DFT results

hexagonal tungsten carbide (#187), decohesion between adjacent (10-10) planes, structure type: WC
functional: r²SCAN
remark: this method missed its lab check; leaves out plastic flow and lattice trapping
minimum Griffith mode-I fracture toughness over crack-front directions: 2.21 MPa m^0.5
highest mode-I Griffith critical stress intensity K_G among all crack-front directions: 2.35 MPa m^0.5

gaseous Pt(O2CH), name: (formato)platinum
functional: ωB97M-V//ωB97X-D3(BJ)
remark: spin-contaminated; lacks the spin-orbit correction
cation relaxation energy (E_relaxed − E_neutral geometry): -0.56 eV

interstitial O2 in a-InGaZnO with In:Ga:Zn = 2:1:1, charge -1, as a superoxide ion, with O bonded to In at 2.40 Å, and O bonded to Zn at 2.11 Å, In at 2.30 Å
functional: r²SCAN
remark: a learned potential made the glass; in a larger cell the conduction band may take its electrons
length of the O-O bond: 1.319 angstrom
harmonic wavenumber of the highest localised defect vibration (host immobilised): 1176 cm⁻¹
mean q_Bader of that O: -0.41 e

Al-doped monoclinic HfO2 (P21/c) with Al on 6.25% of cation sites and charge-compensating vacancies on 1.56% of O sites, in-plane lattice fixed to the polar phase's (111) plane at +1% biaxial strain, most stable orientation of this phase, one Hf30Al2O63 special quasirandom structure
functional: r2SCAN+rVV10
remark: not checked against measurements; the monoclinic phase is strongly distorted
tr(ε^S)/3 (static, relative): 26.9
static out-of-plane κ at fixed strain, long axis ≈55° and twofold axis ≈55° from the film normal, normal within its acute angle: 21.0
average ion-clamped dielectric constant ε_∞: 4.45
smallest principal value of ε_r^S (static): 16.3
intermediate principal clamped static permittivity ε^S: 24.0
largest principal static dielectric constant at fixed strain: 40.5

O vacancy plus added NH near the interface between amorphous Al2O3 and the amorphous InGaZnO4 beneath it, depth in a-InGaZnO4 = 1.5 Å, relative to interface 1
functional: TASK
remark: one site in one model; shallow levels aren't counted; the passivant doesn't stay bonded at the defect; includes a wider rearrangement of the stack
stable defect charge at E_F − E_V = 0, with E_V that of a-InGaZnO4: 4 e
q(E_F = E_CBM), a-InGaZnO4: 0.00 e

surface step RhF* -> Rh* + F* on MnP-type RhSi (011), Si-terminated, in the b < a < c axis setting
functional: harmonic transition-state theory on RPBE//rev-vdW-DF2
remark: a bond is so stretched that an adsorbate may be little more than its pieces
base-10 logarithm of the forward reaction rate constant in s⁻¹ at 200 °C: 9.6
base-10 logarithm of the forward reaction rate constant in s⁻¹ at 300 °C: 10.1
base-10 logarithm of the forward reaction rate constant in s⁻¹ at 400 °C: 10.4

F + Zr system (two neutral atoms in free space), lowest-lying state found, unrestricted orbitals
functional: scalar-relativistic r2SCAN
excess of α over β electrons at an interatomic distance of 1.6 Å: 3

amorphous InGaZnO4 (cooled at 270 K/ps), O atom (neighbours Ga at 1.85 Å (which has 4 O), In at 2.11 Å (5 O), In at 2.21 Å (6 O); 2.43 Å from the defect) at interstitial H (charge 0; as H on metal; nearest metals Zn at 1.7 Å, In at 2.1 Å, Ga at 2.7 Å, Zn at 2.8 Å and Ga at 3.0 Å)
functional: HSE06 on r2SCAN geometries
remark: a learned potential made the glass; the structure isn't a minimum in HSE06; this form is never the stable one in HSE06
s-channel spin population in the atom's projector augmented-wave sphere: 0.004 electrons
atomic p spin population (PAW sphere): 0.159 electrons

amorphous multicomponent oxide with In, Ga and Zn cations in a mole ratio of 1:1:4, Ga atom (bonded to 4 O; 3.53 Å from the defect) at interstitial H (charge +1; as a hydroxyl; nearest metals Ga at 2.4 Å, Zn at 2.6 Å, In at 2.6 Å, Ga at 3.1 Å and Ga at 3.5 Å)
functional: LAK on r2SCAN geometries
remark: such values missed their lab check; a learned potential made the glass
C_Q (e²qQ/h) of ⁷¹Ga: -15.7 MHz

Cl in place of one Si atom 4.5 Å below the Si-terminated hexagonal MoSi2(10-11) surface
functional: rev-vdW-DF2
vertical position of Cl above the clean surface's outermost atoms: -4.37 angstrom
Cl displacement from the ideal lattice site: 0.29 angstrom
Cl–Mo nearest-neighbour distance: 2.43 angstrom
Cl–Si nearest-neighbour distance: 2.63 angstrom
Bader charge of the chlorine atom: -0.67 e
maximal displacement magnitude among host atoms: 0.42 angstrom

W(110) + 0.9 F nm⁻² (terrace), etch step *WF4 + *F → WF5(g) (the W is an adatom, and takes F from the terrace), 1.13 nm² surface cell
functional: rev-vdW-DF2//r2SCAN+rVV10
remark: not checked against measurements; a higher saddle may lie on the way
activation barrier: 0.78 eV
reverse barrier from an intermediate: 0.18 eV

one Au atom adsorbed on the (0001) face of Ru whose fcc hollows are saturated with H
functional: r2SCAN+rVV10
shortest distance to an H atom at the most stable adsorption site: 1.79 angstrom
z_ad − z_top(clean) at the lowest-energy site: 1.23 angstrom
q_Bader at the most stable adsorption site: -0.07 e
magnitude of the Hirshfeld atomic spin population N↑ − N↓ of the adatom at the minimum-energy site: 0.00 μB